* Na₂FeO₃ (No. 9): r²SCAN+U net magnetization 0.00 μB/atom
* La₃PdAlS₇ (No. 173): r²SCAN net magnetization 0.00 μB/atom
* TcN₂ (No. 14): r²SCAN net magnetization 0.00 μB/atom
* A15 Ta: r²SCAN net magnetization 0.00 μB/atom